Calculated properties

## diamond cubic silicon in Fd3̄m, #227, defect pair of an interstitial F atom and an interstitial O atom, charge -1
r²SCAN results
remark: such values missed their lab check; one k-point can split like atoms by about 0.3 eV; the frozen core may make Si's shifts 10 to 20% too large
initial-state ΔBE(Si 2p) vs. defect-free crystal (single atom at r = 1.3 Å from defect center): 0.10 eV
initial-state ΔBE(Si 2p) vs. defect-free crystal (single atom at r = 1.9 Å from defect center): -0.17 eV
initial-state ΔBE(Si 2p) vs. defect-free crystal (single atom at r = 2.7 Å from defect center): -0.34 eV
initial-state contribution to the Si 2p XPS binding-energy shift from the pristine crystal, averaged over 2 atoms 2.9 Å from the defect centre: -0.66 eV
initial-state ΔBE(Si 2p) vs. defect-free crystal (single atom at r = 3.3 Å from defect center): -0.77 eV
initial-state contribution to the Si 2p XPS binding-energy shift from the pristine crystal, averaged over 2 atoms 3.5 Å from the defect centre: -0.47 eV